DFT results

Crystal	System	Theory	Remark	Result
clean (0001) surface of ruthenium	surface Ru atom (bonded to 9 Ru, and to Cl of the adsorbate; level with the adsorbate-free surface's top heavy atom; one of 8 alike) beside the adsorbed product of the step TiCl2* → TiCl* + Cl* (earlier: TiCl4 dissociates at its bond to Cl, then the fragment gives Cl to the face), coverage = 0.99/nm2	r2SCAN on r2SCAN+rVV10 geometries	the product may have lower forms	Bader charge of Ru (ground state) 0.07 e; Bader charge of Ru (with the core hole, counting its charge) -0.21 e; range of the initial-state Ru 3d5/2 shifts over the like atoms (highest less lowest) 0.10 eV
bare RuAl(110)	surface Ru atom (bonded to 6 Al and 4 Ru, and to C and Al of the adsorbate; 0.2 Å above the adsorbate-free surface's top heavy atom) beside reacted AlMe2Cl (split into C2H6Al (on Ru) and Cl (on Al and Ru)), coverage 1.00 per nm²	r2SCAN on r2SCAN+rVV10 geometries	other products may be lower	Bader charge of Ru (ground state) -1.85 e; Bader charge of Ru (with the core hole, counting its charge) -1.64 e